{"compound": "two-atom system of uncharged H and C in free space", "system": "lowest electronic state found, head-on collision, vs. center-of-mass energy", "method": "scalar-relativistic MP2", "remark": "not checked against measurements", "minimum approach distance at an energy of 1000 eV [angstrom]": 0.0628}
{"compound": "SiO2 on Si(001) (model 3)", "system": "O atom (bonded to 2 Si at 1.61 Å with an angle of 144°; 5.7 Å into the amorphous SiO2 from the interface) in a stack", "method": "HSE06 ΔSCF", "remark": "atoms' shifts narrowly missed their lab check; one small model of the interface", "O 1s BE shift (reference: mean peak position inside the amorphous SiO2 film) [eV]": -0.01}
{"compound": "fluorinated anatase TiO2(101), with 5.2 terminal F and 5.2 bridging F per nm²", "system": "etch step *TiF2 + HCl(g) → *TiF2-Cl + H (on 1 F) (HCl splitting its H-Cl bond), A_cell = 1.16 nm²", "method": "r2SCAN+rVV10", "remark": "other bonds change too; the product isn't quite the equation's", "ΔZPE of reaction, from isolated reactants to product [eV]": 0.08}
{"compound": "reaction Al(dmap)(CH3)2* → Al(CH3)2* + dmap* on Al/Ni-terminated NiAl(110)", "system": "dmap: 1-dimethylamino-2-propoxide", "method": "harmonic transition-state theory on RPBE//rev-vdW-DF2", "remark": "DFT didn't follow the whole path", "log10 of the site-normalized backward rate constant in s⁻¹ at unit coverages, 300 °C": 6.1, "log10 of the reaction probability per gas-surface collision at 300 °C": -16.1}
{"compound": "HfO2/SiO2 on strained Si0.75Ge0.25(001) with the in-plane lattice constant of Si", "system": "Si atom (bonded to 3 O at 1.62 to 1.67 Å and 1 Si at 2.52 Å; 1.4 Å from the defect's centre; 2.4 Å into the amorphous SiO2 from the Si0.75Ge0.25/SiO2 interface at the channel's upper face) at an O vacancy (charge 0; 2.2 Å into the amorphous SiO2 from the Si0.75Ge0.25/SiO2 interface at the channel's upper face) in a stack", "method": "PBEsol ΔSCF on HSE06 geometries", "remark": "atoms' shifts narrowly missed their lab check; one small model of the interface; the alloy is an ordered stand-in; the frozen core made Si's shifts 12% too large in test molecules; includes this model's interface dipole", "Si 2p binding energy minus its average over interior sites of the Si0.75Ge0.25 without the defect [eV]": 2.86, "Si 2p ΔBE (initial-state part, ref. mean BE inside Si0.75Ge0.25 without the defect) [eV]": 1.42, "total Si 2p BE shift minus its initial-state part (ref. mean line inside defect-free Si0.75Ge0.25) [eV]": 1.44}
{"compound": "CHF3 over W(110) half covered by a (2×1) O adlayer in threefold hollows", "system": "undissociated, 0.88 molecules/nm²", "method": "r2SCAN+rVV10", "remark": "not checked against measurements", "adsorbate binding energy Eb (more negative = stronger binding) [eV]": -0.33}
{"compound": "gas-phase ion-pair formation e⁻ + AlMe(dmae) → AlMe⁺ + dmae⁻ + e⁻", "system": "dmae: 2-dimethylaminoethoxo", "method": "PBE0-D3(BJ)//ωB97X-D3(BJ)", "remark": "not checked against measurements", "0 K thermochemical threshold energy [eV]": 10.04}
{"compound": "gaseous ZnCp2", "system": "name: bis(cyclopentadienyl)zinc", "method": "ωB97M-V//ωB97X-D3(BJ)", "remark": "not checked against measurements", "vertical ionisation energy (VIE) [eV]": 7.75, "adiabatic IP [eV]": 7.46, "EA (adiabatic, to the rearranged anion) [eV]": 0.43, "vertical detachment energy (VDE) of the structurally rearranged anion [eV]": 1.86}